First-principles data

## CdSb2 (cadmium antimonide) in P21/c
r2SCAN+rVV10 results
formation energy: -0.03 eV per atom

## RbZn2Sb2 (rubidium zinc antimonide) in C2/m, nonmagnetic calculation
DFT-r2SCAN results
formation energy: -0.29 eV per atom

## W3MoTe8 (tungsten molybdenum telluride) in P63/mmc
DFT-HSE06 results
formation energy: -0.18 eV per atom

## Na8CaPd in Cmcm
DFT-r2SCAN results
formation energy: -0.12 eV per atom

## BeAl2SnAs4 (beryllium aluminum tin arsenide) in I-42m
DFT-HSE06 results
formation energy: -0.43 eV per atom

## K2Sr6Cd7Ge39 (potassium strontium cadmium germanide) in R3
r2SCAN+rVV10 results
formation energy: -0.17 eV per atom

## MnCo7 intermetallic in Im-3m
DFT-r2SCAN results
formation energy: -0.07 eV per atom

## Sr4HgSi (strontium mercury silicide) in Pmn21
DFT-r2SCAN results
formation energy: -0.39 eV per atom

## Mg2ZnIn2GaAs3Se3 in Pmm2
DFT-r2SCAN results
formation energy: -0.79 eV per atom

## GaV4N3 (gallium vanadium nitride) in P63/mmc
DFT (LDA) results
formation energy: -1.21 eV per atom

## BaGaSnH (barium gallium tin hydride) in R3m
DFT-r2SCAN results
formation energy: -0.55 eV per atom

## Ba(N3)F in P63/mmc
DFT-HSE06 results
formation energy: -1.25 eV per atom